pristine Ru(0001), band of the antisymmetric deformation of CH3 bonded to C (the lower in wavenumber of 2 such; one mode per cell) at the reacting site after the step AlMe2(OiPr) → AlMe(OiPr)* + Me*, slab model with a cell area of 1.0 nm² by DFT-PBEsol (remark: such values missed their lab check in r2SCAN+rVV10; the product may have lower forms) => harm. freq. 1341 1/cm
the gas-phase protolysis NbF5 + CH3C(O)OH → Nb(CH3C(O)O)F4 + HF by PW6B95-D3(BJ)//ωB97X-D3(BJ) (remark: the same calculation in ωB97M-V missed its lab check on transition metals' reaction enthalpies) => ΔH of reaction at 298 K -4.6 kJ mol⁻¹
amorphous SiO2 with 2.1 OSiMe3 and 2.1 OH per nm², Cl atom (bonded to Hf; Cl-Hf 2.40 Å; one of 2 alike) of intact adsorbed HfCl4, coverage 0.69 per nm² by r²SCAN ΔSCF on r²SCAN+rVV10 geometries (remark: its lab check passed, but had no case like this; one small patch, and a learned potential made the glass; the surface is metastable, as it has a lower form) => Cl 2p3/2 BE (vs. E_vac of the adsorbate-free surface, one-point calibration to experiment) 203.14 eV
HfZrO4 (HZO) in Pc, Mg atom occupying a Hf lattice site next to a W atom occupying a Hf lattice site, polar orthorhombic phase, Hf and Zr in alternate (001) planes, charge -2, spin 1, about C1 symmetry, nucleus: Zr with 7 O at 2.03 to 2.26 Å, 3.4 Å from the atom with the most spin by DFT-HSE06 (remark: hardly checked against measurements for such a metal; the isotropic part is numerically unsure by about 3 MHz; the isotropic part lacks core polarization) => smallest-magnitude principal value of the ⁹¹Zr hyperfine tensor -7.11 MHz, A(⁹¹Zr) principal value (middle in magnitude) -7.82 MHz, largest-magnitude principal value of the ⁹¹Zr hyperfine tensor -8.40 MHz
β-ZrF4(-111), reaction ZrI2* + F* + SiI4(g) → ZrI3* + SiFI3(g) at a top Zr atom (originally bonded to 6 F), 1.80 nm² cell by RPBE//r²SCAN+rVV10 (remark: not checked against measurements) => ligand-uptake reaction energy 0.33 eV
alpha-Ga2O3 in R-3c, interstitial Cu, charge +1, no free-carrier scattering, 1e20 defects/cm³, averaged over directions by HSE06 (partly with r²SCAN force constants) + T-matrix and Boltzmann transport (remark: the same calculation in r2SCAN missed its lab check on dopants that give free carriers; the defect's scattering is probably a little low; rough, as an atom is too loosely held to be harmonic) => phonon thermal conductivity at 300 K including only the defect's force-constant perturbation and not its mass 11.9 W m⁻¹ K⁻¹
cubic AlIr in Pm-3m, Br interstitial, minimum-energy configuration, Br uptake from Br2 gas by r²SCAN+rVV10 on rescaled r²SCAN geometries (remark: not checked against measurements; the real crystal is probably full of vacancies, unlike this ideal one; the small cell strains the interstitial, raising its energy) => solution energy without ZPE correction 11.01 eV, solution energy with zero-point vibrational energy (ZPVE) evaluated at the r2SCAN level 11.06 eV
interstitial Sn in amorphous La2O3, charge state q = +3, lowest-energy site per supercell, averaged over supercells by DFT-r2SCAN (remark: a learned potential made the glass; an electronic state is unsure) => net atomic charge of Sn from Bader analysis 1.72 e, net spin moment 1 μ_B
monoclinic hafnium oxide, Mg atom occupying a Hf lattice site next to a Sn atom occupying a Hf lattice site, lowest-energy configuration for each charge state by DFT-r2SCAN (remark: not checked against measurements) => lowest principal value of the defect elastic dipole, q = -2, Fermi energy at the valence-band maximum (expansion positive) -4.4 eV, middle eigenvalue of the elastic dipole tensor, charge state -2, E_F at the valence band maximum (positive for lattice expansion) 2.0 eV, largest elastic dipole eigenvalue at charge -2, Fermi energy at the valence-band maximum (positive if the lattice expands) 9.2 eV
cubic AlOs in Pm-3m, vacancy-mediated Co diffusion, occupying the Os lattice site, associated with a missing Os atom by PBEsol on r²SCAN geometries (remark: not checked against measurements; an upper bound; activation energies built on it missed their lab check) => E_m (3D) 2.94 eV, highest transition-state energy among the impurity hops, referenced to the ground-state impurity–vacancy complex 2.93 eV
amorphous In-Ga-Zn oxide (In:Ga:Zn = 2:3:1), O atom (bonded to 4 In; 2.87 Å from the defect) at an O vacancy (charge 0; the missing O was bonded to 2 In, 1 Ga and 1 Zn; nearest metals Zn at 1.6 Å, Ga at 1.7 Å, In at 2.4 Å, In at 2.6 Å and In at 3.5 Å) by DFT-r2SCAN (remark: not checked against measurements; a learned potential made the glass; with the core hole its sign may differ) => O 1s BE shift (initial state only) vs. mean O BE of the defect-free film 0.22 eV, initial-state contribution to the O 1s binding energy shift, referenced to the same atom with no defect present 0.06 eV
the aqueous cleavage of the Si-O bond of SiH(SiH3)2-OH (a cluster model of silicon) by OH⁻, 3 further explicit waters, etchant at 1 mol/L, associative path by DLPNO-CCSD(T)/CBS//B3LYP-D4 plus ωB97M-V/SMD solvation (remark: this method missed its lab check; the change with temperature is unreliable) => log10 of the Eyring rate constant per bond (s⁻¹) at 80 °C and 1 M etchant 4.2
rhombohedral LaAlO3 in R-3c, vacancy of La, net spin 3 μB at charge 0 and 2 μB at charge -1 by HISS (remark: the spin is unsure; such values missed their lab check) => ħΩ (charge 0, 0/-1 configuration coordinate) 29 meV, relaxation energy in charge state -1, from the equilibrium geometry of charge state 0 1.53 eV, Huang–Rhys factor S for relaxation in charge state -1 from the geometry of charge state 0 42, ħΩ (charge -1, 0/-1 configuration coordinate) 32 meV, emission FWHM at 0 K for electron capture in charge state 0 0.58 eV
gas-phase ligand exchange between Hf(N(CH3)2)4 and SiH2Cl2 yielding Hf(N(CH3)2)3(SiHCl2) and HN(CH3)2 by r²SCAN-D4//ωB97X-D3(BJ) (remark: not checked against measurements) => ΔH of reaction at 298 K 61.9 kJ mol⁻¹
reaction Sc(Me-amd)3* → Sc(CH3NC(CH3)NCH2)(Me-amd)2* + H* on Al/Sc-terminated Al3Sc(111) precovered with 3.4 C2H5 per nm², 2.03 nm² cell, Me-amd: N,N'-dimethylacetamidinate by RPBE//rev-vdW-DF2 (remark: the reactant is unbound in this method, so this means little) => energy barrier for the surface reaction from the adsorbed initial state 1.19 eV
clean Si(100)-p(2×2) (buckled dimers) + 13.5 F/nm², one impact of a neutral 50 eV Ar atom, incident along the normal, aimed at a point 0.1 Å from the middle of the widest gap between the top atoms, trajectory axis 1.44 Å from F sitting 0.5 Å below the top and 0.89 Å from Si sitting 3.5 Å below the top, slab temperature 0 K, depth below the host's uppermost atom (above it counts as negative) by r²SCAN molecular dynamics (remark: one trajectory, not a mean) => ΔPE at 0.8 fs -0.02 eV, ΔPE at 5 fs 0.00 eV, ΔPE at 9.2 fs 0.24 eV, ΔPE at 13.4 fs 1.31 eV, ΔPE at 17.7 fs 4.30 eV, ΔPE at 22.2 fs 5.30 eV
H2O2-mediated cleavage of the Hf–N bond in aqueous solution (O–O bond preserved, oxidised hafnium nitride surface modelled as a HfF3-NH2 cluster), 3 added explicit waters, c(etchant) = 1 mol/L, via initial addition of the new group to the metal by ωB97M-V/SMD//B3LYP-D4 (remark: this method missed its lab check; includes the metal's uptake of water; the metal may hold too few waters) => relative electronic energy of the product complex (separated reactants set to zero) -237.6 kJ mol⁻¹
reaction Cu(C2H5)* + H* → Cu* + C2H6* on Al/Cu-terminated η2-CuAl(001) (axes b < c < a) by harmonic transition-state theory on RPBE//rev-vdW-DF2 (remark: a lower minimum lies just before the saddle) => log10 of the forward rate constant in site⁻¹ s⁻¹ at 200 °C and unit coverages 3.1, log10 of the forward rate constant in site⁻¹ s⁻¹ at 300 °C and unit coverages 4.9, log10 of the forward rate constant in site⁻¹ s⁻¹ at 400 °C and unit coverages 6.2
glassy Na2Si2O5, reaction Na-O + H2 → Na-H + H-O of one molecule with one Na-O bond, for cleavage of one typical Na–O bond of length 2.23 Å, Na center bound to 5 O, departing O bound to 1 Si and 3 Na, angles at O of 97°, 97° and 134° to the bond by rev-vdW-DF2 on r²SCAN+rVV10 geometries (remark: not checked against measurements; a learned potential made the glass; the search is unsure in glasses with a metal) => energy of the pre-reaction complex relative to the gas-phase molecule and the bare glass -0.08 eV
amorphous oxide with a metal composition of In:Ga:Zn = 3:1:2, O atom (neighbours Ga at 1.90 Å (which has 4 O), Zn at 1.98 Å (4 O), In at 2.13 Å (5 O); 1.72 Å from the defect) at an O vacancy (charge +2; the missing O was bonded to 3 In and 1 Ga; nearest metals Ga at 2.2 Å, In at 2.3 Å, In at 2.4 Å, In at 2.5 Å and Zn at 3.2 Å) by r²SCAN with a full core hole (remark: such values missed their lab check; a learned potential made the glass) => O K-edge absorption onset shift relative to the same atom without the defect -0.10 eV, change in oxygen K-edge X-ray absorption centroid energy from that of the same atom without the defect -0.90 eV
MgZnO2 in Pmc21, Gd on Zn's site, an ordered alloy by r²SCAN with HSE06 band edges + a hydrogenic model with r²SCAN's band mass (remark: the host's gap may be too narrow; this method missed its lab check; 4f levels left out) => (+1/0) donor level above the valence band 3.78 eV, (+1/0) donor level below the conduction band 0.08 eV
pristine Ir(111), band of the symmetric Ru-O stretch of O bonded to Ir and Ru (one mode per cell) at the reacting site after the step RuO4 → RuO3* + O*, slab model with a cell area of 1.0 nm² by rev-vdW-DF2 (remark: not checked against measurements; the product may have lower forms) => IR band intensity per simulation cell (electric field along the surface normal) 1.8 km/mol
amorphous In-Zn oxide (In:Zn = 5:1), mean spectrum of 8 random O atoms, defect-free, quenched sample 2, 1 eV broadening, energy scale calibrated to ZnO's measured peak by r²SCAN with half a core hole (remark: not checked against measurements; a learned potential made the glass) => O K-edge XAS peak cross-section (1st of 2 peaks) 1.00 Mb, peak absorption cross section at the oxygen K edge (2nd peak out of 2) 0.77 Mb
low-density amorphous structure of InGaZnO4 at 5.53 grams per cubic centimetre, Ga atom (bonded to 4 O; 3.93 Å from the defect) at two interstitial H from a split H2 (charge 0; as one H on metal and a hydroxyl; the metals nearest to either H are Zn at 1.7 Å, Zn at 1.7 Å, Zn at 2.3 Å, Ga at 2.4 Å and Ga at 2.6 Å) by LAK on r²SCAN geometries (remark: such values missed their lab check; a learned potential made the glass) => ⁷¹Ga quadrupole coupling C_Q (eQV_zz/h) 19.2 MHz